First-principles data

[RPBE//rev-vdW-DF2] BC* on Ir(211) (remark: the same calculation in rev-vdW-DF2 missed its lab check): ΔEf (vs. BH₃(g), CH₄(g), H₂(g)) = -0.02 eV
[HSE06-D3(BJ)//r2SCAN+rVV10] clean Si0.5Ge0.5(001)-2×1, strained to the lattice of Si (−2.0%), reaction SiH4(g) → SiH3* + H* (dissociative adsorption) at the two atoms of one dimer (bare Ge and bare Ge), 2.36 nm² cell (remark: r2SCAN+rVV10 missed its lab check on barriers; one random arrangement of the alloy): surface reaction barrier from the adsorbed reactant, E_act = 0.67 eV, ETS relative to separated reactants = 0.25 eV, barrier for the reverse reaction = 1.84 eV, overall reaction barrier, maximum energy rise from any state to a subsequent state = 0.67 eV
[B3LYP-D4/C-PCM] aqueous cleavage of the Zn-O bond of Zn(OH)(H2O)2-OZn(OH)(H2O)2 (a cluster model of an oxide of In, Ga, Zn or Sn, such as IGZO or ITO) by F⁻, 3 further explicit waters, etchant at 1 mol/L, a path on which the metal first binds the new group (remark: this method missed its lab check; the metal has fewer neighbors than in many solids, so may react far more easily than its film; the metal may hold too few waters; ωB97M-V's barriers on metals are below measured ones; forms with a further bridge, which can be much lower, were left out): ΔG at 25 °C from the lower to the upper of the two points defining the ωB97M-V barrier = 30.4 kJ mol⁻¹
[rev-vdW-DF2] CpTiCl3* + Al(CH₃)₂Cl* → CpTiCl2* + Al(CH₃)₂Cl₂* on the Al-terminated γ-TiAl(110) surface (remark: this method puts whole depositions too far uphill): ΔE of reaction with adsorbates at infinite separation = -0.83 eV
[DD-RSH-CAM] HfZrO₄ (space group P-1, No. 2), tungsten interstitial defect, an ordered alloy (remark: a lower state may be missing; spin-orbit coupling matters here, and is left out; less sure for a partly filled d or f shell; this method missed its lab check): E(5+/4+) - E_VBM = 2.52 eV, E_CBM - E(5+/4+) = 3.99 eV, E(4+/3+) - E_VBM = 3.04 eV, E_CBM - E(4+/3+) = 3.48 eV, E(3+/2+) - E_VBM = 3.87 eV, E_CBM - E(3+/2+) = 2.65 eV
[CCSD(T)//ωB97X-D3(BJ)] SiClI₂⁺ formation from gas-phase SiClBrI₂ (e⁻ + SiClBrI₂ → SiClI₂⁺ + Br + 2e⁻) (remark: not checked against measurements): thermochemical reaction threshold ΔE(0 K) = 11.02 eV
[LAK ΔSCF on r2SCAN geometries] monoclinic HfO2(001) between TaN(001) electrodes, N atom (bonded to 5 Ta at 2.17 to 2.38 Å; in the electrode's outer plane) in a stack (remark: atoms' shifts narrowly missed their lab check; one small model of the interface; the stack has a lower, rebuilt form): N 1s BE (vs. EF, calibrated to one measured line) = 397.29 eV, N 1s BE shift vs. the electrode-interior average = -0.35 eV
[r2SCAN meta-GGA] rocksalt-structured GaN with 25% of its cation sites taken by Zn and 12.5% by Nb, stress-free, one quasi-random Ga30Zn12Nb6N48 cell (remark: not checked against measurements): cell parameter a = 4.294 Å
[r2SCAN-D4//ωB97X-D3(BJ)] gas-phase reaction e + Ru(C₄H₆)(CO)₃ → CO⁺ + Ru(C₄H₆)(CO)₂ + 2e, ligand: butadiene (remark: not checked against measurements): thermochemical reaction threshold ΔE(0 K) = 15.71 eV
[PBE0-D3(BJ)//ωB97X-D3(BJ)] gas-phase reaction e + CuF(NH₂) → NH₂⁺ + CuF + 2e (remark: not checked against measurements; the double hybrid and the other functionals disagree): thermochemical reaction threshold ΔE(0 K) = 13.83 eV
[r2SCAN+rVV10] hydroxylated monoclinic HfO₂(-111) surface (2.3 terminal OH/nm², 2.3 bridging OH/nm²), surface O atom (bonded to Hf, and to Hf of the adsorbate; 0.1 Å above the adsorbate-free surface's top heavy atom) beside the adsorbed product of the step (O)2HfCl2* + H2O → (O)2HfCl(OH)* + HCl (earlier: HfCl4 binds at O-H and loses Cl as HCl, then the grafted group loses Cl as HCl to another O-H), coverage 0.76 per nm² (remark: the product may have lower forms): O–Hf bond length = 2.05 Å, bond length between surface O and adsorbate Hf = 1.88 Å
[ωB97M-V//ωB97X-D3(BJ)] ZrF₃(PH₃)⁻ formation by gas-phase elimination of atomic F from ZrF₄(PH₃)⁻ (remark: not checked against measurements; a ground state's spin is unsure): D(0 K) = 6.41 eV
[r2SCAN+rVV10//rev-vdW-DF2] reaction WH2Cp2* + H* → WH2(Cp)* + CpH* on W(110) (remark: this method puts whole depositions too far uphill): ΔE of reaction with adsorbates at infinite separation = 0.27 eV
[r2SCAN-D4/SMD//B3LYP-D4 with no outer waters] the aqueous conversion of [Ru(HO2)(OH)4(H2O)]⁻ (octahedral, triplet, ligand bound by 1 O, protonated at O) to [Ru(O2)(OH)3(H2O)]⁻ (trigonal bipyramidal, singlet, ligand bound by 1 O), balanced by liquid water; ligand, in any protonation state: peroxide (remark: not checked against measurements): Gibbs energy change under standard-state conditions at 25 °C = 21.4 kJ mol⁻¹
[ωB97X-D3(BJ)] the transition state of the gas-phase abstraction Ni(acac)2 + Cl → Ni(CH3C(O)CHC(CH2)O)(acac) + HCl, quartet path; acac: acetylacetonate: C-H distance (breaking bond) = 1.30 Å, Mayer bond order of the breaking C–H bond = 0.51, length of the forming Cl–H bond = 1.53 Å, Mayer bond order of the incipient Cl···H bond = 0.52
[transition-state theory on r2SCAN+rVV10] clean (100)-oriented TiN surface, bis(cyclopentadienyl)dihydridomolybdenum adsorbed on a full inhibitor layer of acetic acid (bound by AcOH → C2H3O2* + ½ H2; 5.6 per nm²), 1.78 nm² cell, gas at 10 Pa (remark: not checked against measurements; with estimated vibrations): log₁₀ of the equilibrium fractional surface coverage of the undissociated molecule at 250 °C, reactions excluded = -8.6
[ωB97M-V//ωB97X-D3(BJ)] gas-phase dissociative ionization e⁻ + Se(vinyl)Cl → SeCl⁺ + C2H3 + 2 e⁻ (remark: not checked against measurements): thermochemical reaction threshold ΔE(0 K) = 12.34 eV
[ωB97M-V//r2SCAN+rVV10] methylated amorphous SiO2 (a model of SiOCH), with 2.8 Si-CH3 and 1.4 OH per nm², reaction O-H* + HfCpCl3 → O-HfCl3* + CpH (HfCpCl3 = trichloro(cyclopentadienyl)hafnium), 1.45 nm² cell (remark: not checked against measurements; one patch of a glass that a learned potential made; the slab may have a lower form): reaction energy from the separated reactants to the adsorbed products = -0.80 eV, energy of the separated products relative to the separated reactants = -0.06 eV, reaction energy from the separated reactants to the separated products, with the surface annealed = -0.17 eV, E_des of the gaseous product = 0.74 eV
[RPBE] F at the Σ11 (332)[1-10] symmetric tilt grain boundary in bcc Mo, one solute atom per 0.93 nm² (remark: the same calculation in r2SCAN missed its lab check): E_seg,min (from a bulk Mo substitutional site, negative if bound) = -2.09 eV
[r2SCAN meta-GGA] anatase TiO₂, carbon interstitial defect, in the lowest form on its migration path (remark: not checked against measurements): relaxation volume for q = +4, EF at the VBM = 15.2 Å³, ΔV_rel (q = +4, EF = EC) = 13.0 Å³
[harmonic transition-state theory on optB88-vdW//rev-vdW-DF2] Al(CH₃)₂F* → Al(CH₃)F* + CH₃* on Al-terminated Al₃Ti(110) (remark: the same calculation in rev-vdW-DF2 missed its lab check on barriers): base-10 logarithm of the forward reaction rate constant in s⁻¹ at 200 °C = 11.7, base-10 logarithm of the forward reaction rate constant in s⁻¹ at 300 °C = 11.8, base-10 logarithm of the forward reaction rate constant in s⁻¹ at 400 °C = 11.8, lg(k_rev/s⁻¹) at 300 °C, site-normalised, unit coverages = 10.9, log₁₀ of the surface reaction probability per collision from the gas phase at 300 °C = 0.0
[r2SCAN meta-GGA] Cl_Si at the (113) twin boundary in C54 TiSi₂, substituting for Si 2.1 Å from the boundary plane, one solute atom per 0.72 nm², with a the shortest axis and c the longest (remark: not checked against measurements): impurity segregation energy with respect to a substitutional lattice site in bulk TiSi₂ (negative if bound) = -0.48 eV
[r2SCAN meta-GGA] InGaZnO₄ (amorphous, quench rate = 270 K/ps), O atom (bonded to 2 In and 1 Zn; 3.90 Å from the defect) at interstitial H (charge -1; as a hydroxyl; nearest metals Zn at 2.6 Å, In at 2.6 Å, In at 2.7 Å, Ga at 3.0 Å and In at 3.4 Å) (remark: not checked against measurements; a learned potential made the glass; metals trap two of the electrons, and in HSE06 such forms are almost never as stable as charge +1; without the cell's charged background, about 0.2 eV higher per unit of positive charge; with the core hole its sign may differ): ΔEB(O 1s, initial state) with respect to the pristine-film O average = -0.58 eV, initial-state chemical shift of the O 1s XPS binding energy from the same atom's defect-free value = -0.37 eV
[r2SCAN+rVV10] 3-layer stack of GaS in AbbA BccB CbbC stacking, sites lettered from the bottom, anions in capitals (remark: not checked against measurements): energy of the top of the valence band measured from the vacuum level on the upper side, at 0.10 of the distance from Γ to K = -6.051 eV, layer-projected weight of the valence band maximum (VBM) on layer 1 from the bottom = 25 %, layer-projected weight of the valence band maximum (VBM) on layer 2 from the bottom = 52 %, layer-projected weight of the valence band maximum (VBM) on layer 3 from the bottom = 24 %, M-point conduction-band minimum (CBM) measured from the upper-surface vacuum level = -3.877 eV, CBM weight on layer 1 from the bottom = 16 %
[r2SCAN+rVV10] hydroxylated m-ZrO₂(-111) surface at a bridging OH coverage of 4.5 nm⁻², band of the O-H stretch of OH bonded to Hf and Zr (one mode per cell) at the reacting site after the step O-H* + HfCl4 → O-HfCl3* + HCl, 1.3 nm² cell (remark: not checked against measurements; the product may have lower forms): surface-normal component of the infrared intensity per cell = 2.2 km/mol
[ωB97X-D3(BJ)] the gas-phase protolysis IrCp(CO)2 + CH3OH → Ir(CH3O)(CO)2 + CpH: internuclear separation of the reacting Ir–C bond in the first reactant = 2.24 Å, Mayer's bond order for the reacting iridium-carbon bond in the first-listed reactant = 1.81, Hirshfeld atomic charge on iridium in reactant 1 = 0.04 e, H–O bond length (reacting bond, second reactant) = 0.96 Å, Mayer bond order (MBO) of the reactive H–O bond in the second reactant = 0.98
[r2SCAN + T-matrix and Boltzmann transport] alpha-Ga₂O₃ (space group R-3c, No. 167), hydrogen replacing oxygen, charge +1, no free-carrier scattering, 1e20 defects/cm³ (remark: this method missed its lab check on dopants that give free carriers; the defect's scattering is probably a little low): mean defect scattering rate of 1.5 THz phonons = 0.72 ns⁻¹, mean defect scattering rate of 2 THz phonons = 2.6 ns⁻¹, mean defect scattering rate of 3 THz phonons = 23 ns⁻¹, mean defect scattering rate of 4 THz phonons = 48 ns⁻¹, mean defect scattering rate of 6 THz phonons = 43 ns⁻¹, mean defect scattering rate of 8 THz phonons = 55 ns⁻¹
[PBEsol ΔSCF on HSE06 geometries] HfO₂ with an interfacial layer of SiO₂ on Si₀.₇₅Ge₀.₂₅(001) strained to match silicon, Si atom (bonded to 1 O at 1.64 Å and 3 Si at 2.32 to 2.40 Å; 0.6 Å into the Si0.75Ge0.25 from the Si0.75Ge0.25/SiO2 interface at the channel's lower face) in a stack (remark: atoms' shifts narrowly missed their lab check; one small model of the interface; the alloy is an ordered stand-in; the frozen core made Si's shifts 12% too large in test molecules): Si 2p binding energy shift relative to the average inside the Si₀.₇₅Ge₀.₂₅ layer = 0.83 eV, Si 2p XPS shift (initial-state part, referenced to the average peak position inside the Si₀.₇₅Ge₀.₂₅) = 0.45 eV, screening contribution to the Si 2p binding energy shift relative to the average in the Si₀.₇₅Ge₀.₂₅ interior = 0.38 eV
[r2SCAN+rVV10] P4mm PbTiO₃(001) slab between two RuO₂-terminated SrRuO₃(001) electrodes held at the same potential, 17 cation planes thick, ending in PbO, cubic perovskite SrRuO3 strained to fit the film, abrupt single-domain model, with Sr in place of all the outermost cations at its top interface, polarized away from the top interface, planes counted from the interface that the polarization points away from (remark: not checked against measurements): layer-resolved out-of-plane cation–anion polar shift (cation layer 13) = 0.23 Å, layer-resolved out-of-plane cation–anion polar shift (cation layer 14) = 0.20 Å, layer-resolved out-of-plane cation–anion polar shift (cation layer 15) = 0.23 Å, layer-resolved out-of-plane cation–anion polar shift (cation layer 16) = 0.19 Å, layer-resolved out-of-plane cation–anion polar shift (cation layer 17) = 0.24 Å
[r2SCAN on r2SCAN+rVV10 geometries] Ru(0001) (clean surface), surface Ru atom (bonded to 9 Ru, and to C and Ga of the adsorbate; 0.1 Å above the adsorbate-free surface's top heavy atom; one of 3 alike) beside intact adsorbed GaMe3, coverage 0.99 per nm² (remark: at best metastable, as a reacted form is lower): Bader effective charge of ruthenium in the ground state = -0.01 e, net Bader charge of the core-ionized ruthenium atom, core-hole charge included = -0.27 e
[HSE06 on r2SCAN+rVV10 geometries] polar orthorhombic (Pca21) Hf0.5Zr0.5O2 with Ge on 6.25% of the cation sites, (111) film at 0% biaxial strain, one quasi-random Hf15Zr15Ge2O64 cell, uniform polarization reversal with the polar and spacer layers swapping roles (remark: another path to the same state is lower): theoretical VBM–CBM gap (at the transition state) = 5.81 eV
[DFT (PBEsol)] epsilon-NiIn (space group P6/mmm) (remark: not checked against measurements): total Fermi surface area, summed over both spins = 23.6 Å⁻², mean Fermi velocity vF = 6.88 ×10⁵ m/s, Fermi-level DOS per atom = 0.436 states/(eV atom)